DFT results

| Formula | Case | Theory | Remark | Result |
|---|---|---|---|---|
| Ca-on-Ga substitution close to the Al2O3/GaN(0001) heterointerface | Ga-face GaN(0001)/Al2O3, interface no. 1, 3.3 Å on the GaN side | TASK | one site in one model; a metastable level in HSE06; the same calculation in HSE06 missed its lab check | E_t − E_v (0/-1), GaN 0.29 eV |
| Ga vacancy near the Al2SiO5/GaN(0001) interface | GaN (000-1) N-face against Al2SiO5, interface 2, 1.5 Å into GaN, site bonded to 4 N | HISS | one site in one model; not converged with the cell's size; the same calculation in HSE06 missed its lab check | E_t − E_v (-2/-3), GaN 3.46 eV |